In4Ga4As3P5 [Amm2, no. 38] | PBE+D3 (remark: doubtful: it includes the strain energy of another functional's geometry) | formation energy: -0.31 eV per atom
NiBr2 [R-3m] | r2SCAN+rVV10 | lattice constant a: 3.642 Å | lattice constant c: 18.34 Å | density: 5.168 g/cm³ | mean distance to the nearest neighbour: 2.536 Å | mean spacing of the layers: 6.113 Å; vs experimental value: a = 3.73, c = 18.34 Å (C19), density = 5.1 g/cm³